First-principles data

Q: What does r2SCAN+SOC give for CsSn2(AsO4)3 (R-3c, rhombohedral)?
A: The valence-band spin splitting Δv is 0.00 meV, the VB spin-splitting coefficient α is 0.00 eV Å, the conduction-band spin splitting is 0.00 meV and the linear spin-splitting coefficient of the conduction band is 0.00 eV Å.

Q: What does r2SCAN+SOC give for antifluorite Rb2S (Fm-3m, cubic)?
A: The valence-band spin splitting Δv is 0.00 meV, the VB spin-splitting coefficient α is 0.00 eV Å, the conduction-band spin splitting is 0.00 meV and the linear spin-splitting coefficient of the conduction band is 0.00 eV Å.

Task: estimate the r2SCAN+SOC result for Na2SiO3 (Cmc21, orthorhombic).
Answer: valence-band spin splitting Δv 0.00 meV and conduction-band spin splitting 0.00 meV

Q: What does r2SCAN+SOC give for C11H9N5O (P21, monoclinic)?
A: The valence-band spin splitting Δv is 0.00 meV and the conduction-band spin splitting is 0.00 meV.